At the r2SCAN level, an O atom (bonded to 1 In, 1 Ga and 1 Zn; 3.44 Å from the defect) at an O vacancy holding two H (charge +2; as one H on metal and a hydroxyl; the missing O was bonded to 2 Ga and 1 Zn; nearest metals Ga at 1.8 Å, Ga at 1.9 Å, Zn at 2.1 Å, Ga at 2.5 Å and Ga at 3.7 Å) in amorphous indium gallium zinc oxide with an atomic ratio of In:Ga:Zn = 2:1:1 (remark: such values missed their lab check; a learned potential made the glass) shows a ¹⁷O quadrupolar coupling constant C_Q of 4.53 MHz and an electric field gradient asymmetry parameter of 0.66.
According to LAK on r²SCAN geometries, an O atom (neighbours Zn at 1.93 Å (which has 4 O), Ga at 1.95 Å (4 O), Zn at 2.11 Å (5 O), In at 2.22 Å (6 O); 3.79 Å from the defect) at interstitial H (charge -1; as H on metal; nearest metals Ga at 1.9 Å, In at 1.9 Å, Ga at 3.2 Å, Ga at 3.2 Å and Ga at 3.4 Å) in non-crystalline InGaZnO<sub>4</sub> (remark: such values missed their lab check; a learned potential made the glass; usually not the lowest form at this charge; includes a lasting rearrangement of the glass) has a ¹⁷O quadrupolar coupling constant C_Q of 1.63 MHz and an electric field gradient asymmetry parameter of 0.79.
According to HSE06 on r²SCAN geometries, an O atom (bonded to 1 In and 3 Zn at 1.88 to 2.08 Å) in non-crystalline In-Zn oxide of metal composition In:Zn = 1:2 (pristine, quenched model 2) (remark: such values missed their lab check; a learned potential made the glass) has a ¹⁷O quadrupolar coupling constant C_Q of -3.49 MHz.
According to LAK on r²SCAN geometries, an O atom (bonded to 2 In and 2 Zn; 3.92 Å from the defect) at interstitial H (charge -1; as H on metal; nearest metals Zn at 1.7 Å, Zn at 1.7 Å, Zn at 1.8 Å, In at 2.9 Å and Zn at 3.3 Å) in amorphous indium gallium zinc oxide with an atomic ratio of In:Ga:Zn = 5:1:6 (remark: such values missed their lab check; a learned potential made the glass; usually not the lowest form at this charge; includes a lasting rearrangement of the glass) has a ¹⁷O quadrupolar coupling constant C_Q of -2.27 MHz.